First-principles data

crystal; symmetry; system; theory; remark; result
tetragonal Ga4Li3Mn; I4/mmm; (001) surface plane; r2SCAN; -; specific surface energy 0.86 J/m²
thoreaulite (O6SnTa2); -; -; HSE06; -; ΔH_f -2.58 eV per atom
orthorhombic AsZn; -; (001) surface plane, against: GaAs; band alignment (HSE06, as a correction to r2SCAN+rVV10); about 0.4 eV more on a face of like energy; E_CBM − E_CBM(GaAs) at the HSE06 level -0.06 eV
ZrCuSi; Pnma; -; r2SCAN; -; bulk modulus B 156 GPa
trigonal Ho3P2Se; P-3m1; (10-12) surface plane; r2SCAN; -; r2SCAN E_ads(NH3, molecular) -1.06 eV
Li3As; P63/mmc; -; PBEsol; -; bulk modulus B 36 GPa
orthorhombic Dy2Ge4Ta3; Pnma; -; r2SCAN; -; mean atomic volume 18.6 Å³/atom
orthorhombic GeLi2S3; Cmc21; -; r2SCAN; -; "density 2.40 g/cm³; ΔE vs. competing phases 42 meV atom⁻¹; cohesive energy (E_coh) 3.64 eV per atom"
orthorhombic PtSiTi; Pnma; (112) surface plane; r2SCAN; -; specific surface energy 2.00 J/m²
tetragonal BeMgP4Sn2; I-4; substitutional Lu impurity at the Sn site (Lu_{Sn}); a hydrogen-like model (on r2SCAN's band mass); a hydrogen-like estimate; "acceptor level position above E_v 0.05 eV; trap depth of the deepest defect level, relative to the nearest band edge 0.05 eV"
orthorhombic ordered Sr0.5Ca0.5TiO3; Cmcm; -; r2SCAN; -; mean atomic volume 11.6 Å³/atom
cubic PdY; Pm-3m; -; r2SCAN; -; "shear modulus of elasticity 34 GPa; Young modulus 92 GPa"